Compound; Space group; Theory; Result
Y3MgN; Cmmm; r²SCAN; "C_abs/V of a small sphere in water (400–700 nm) 21 μm²/μm³; C_abs/V of a small sphere in water (700–1350 nm) 7.9 μm²/μm³"
K2Ag4S3; No. 12; r²SCAN; "per-atom electron population of the occupied K(3p) states 6.0; K 3p-band center vs. VBM (occupied states) -14.06 eV; per-atom electron population of the occupied Ag(4d) states 9.8; Ag 4d-band center vs. VBM (occupied states) -4.11 eV; per-atom electron population of the occupied S(3p) states 5.1; S 3p-band center vs. VBM (occupied states) -2.75 eV"
Sc5Rh6Sn; No. 71; r²SCAN; "Re(ε) at 633 nm -3.0; ε_2 at 633 nm 13"
Sr2Pt4Zn5; No. 69; r²SCAN; "C_abs/V of a small sphere in water (400–700 nm) 23 μm²/μm³; C_abs/V of a small sphere in water (700–1350 nm) 4.5 μm²/μm³"
CeCu2P2; P-3m1; r²SCAN; "avg. Bader vol. (Ce) 18.7 Å^3; avg. Bader vol. (Cu) 13.3 Å^3; avg. Bader vol. (P) 20.7 Å^3"
La2TaPt4Ge3; P-4m2; r²SCAN; "partial DOS of La 5d states at E_F per eV and La atom 0.82; partial DOS of La 4f states at E_F per eV and La atom 0.13; partial DOS of Ta 5d states at E_F per eV and Ta atom 1.03; partial DOS of Pt 5d states at E_F per eV and Pt atom 0.39; partial DOS of Ge 4s states at E_F per eV and Ge atom 0.059; partial DOS of Ge 4p states at E_F per eV and Ge atom 0.48"
HgPuV2O8; No. 12; r²SCAN; "nearest-neighbour bond length d(V–O) 1.68 angstrom; nearest-neighbour bond length d(Hg–O) 2.01 angstrom; nearest-neighbour bond length d(Pu–O) 2.22 angstrom"
VFeNiPt; No. 119; r²SCAN; "per-atom electron population of the occupied Pt(5d) states 8.9; band center ε_5d − E_F of occupied Pt states -4.48 eV"
C10H14Cl6N4Sn; P-1; r²SCAN+rVV10; "per-atom electron population of the occupied N(2p) states 3.8; N 2p-band center vs. VBM (occupied states) -5.89 eV; per-atom electron population of the occupied H(1s) states 0.6; H 1s-band center vs. VBM (occupied states) -6.51 eV; per-atom electron population of the occupied Cl(3p) states 5.5; Cl 3p-band center vs. VBM (occupied states) -1.80 eV"
Cu5FeS4; No. 6; r²SCAN; Fermi-level density of states 0.090 per eV per atom
Na2Cu2(P2O7)F2; No. 15; r²SCAN+U; net spin moment 0.0 Bohr magnetons per atom
Sr2LaNpO6; P21/c; r²SCAN shifted to the HSE06 gap; "long-wavelength refractive index 1.93; electronic contribution to the dielectric constant 3.73; refractive index at 589 nm 1.97; long-wavelength refractive-index anisotropy 0.025; birefringence at a wavelength of 589 nm 0.025; Abbe coefficient 39"
Sc6Sn5; No. 72; r²SCAN; "per-atom electron population of the occupied Sc(3d) states 1.8; band center ε_3d − E_F of occupied Sc states -1.45 eV; per-atom electron population of the occupied Sn(5s) states 1.4; band center ε_5s − E_F of occupied Sn states -7.40 eV; per-atom electron population of the occupied Sn(5p) states 3.2; band center ε_5p − E_F of occupied Sn states -2.20 eV"
Ba2PdF6; No. 64; HSE06; "calculated direct gap E_g^dir 4.13 eV; calculated E_gap with SO coupling 4.04 eV"
YSc4Zn5; No. 123; r²SCAN; "V_zz(Y) -3.57 ×10²¹ V/m²; asymmetry parameter of the electric field gradient at Y 0.00"
NbFe3Al2; No. 12; r²SCAN; "avg. Bader charge (Nb) 0.81 e; avg. Bader charge (Fe) -1.16 e; avg. Bader charge (Al) 1.34 e"